Simulation summary

Compound & Symmetry & System & Theory & Largest spin moment on one atom [μB] & Energy relative to the unstrained cell [meV/atom] & Mean in-plane stress, positive in tension [GPa] \\
\hline
rhombohedral LiVF₃ & R3̄ & (0001)-plane biaxial strain: -1.5% & PBEsol & 1.805 & 1.279 & -1.326 \\